Simulation summary

Formula & Symmetry & Functional & Result \\
\hline
Tl$_{2}$OsBr$_{4}$Cl$_{2}$ & C2/m & r2SCAN+rVV10 shifted to the HSE06 gap & refractive index n (λ → ∞) 2.34; ε$_{inf}$ 5.49; RI at 589 nm 2.54; zero-frequency electronic birefringence Δn(0) 0.078; birefringence at a wavelength of 589 nm 0.066; direct optical absorption onset E$_{onset}$ at 1 μm⁻¹ 1.41 eV \\
C$_{9}$H$_{9}$NO$_{2}$ & P$\bar{1}$ & r2SCAN+rVV10 shifted to the HSE06 gap & refractive index n (λ → ∞) 1.81; ε$_{inf}$ 3.26; RI at 589 nm 1.87; zero-frequency electronic birefringence Δn(0) 0.472; birefringence at a wavelength of 589 nm 0.549; Abbe number 17 \\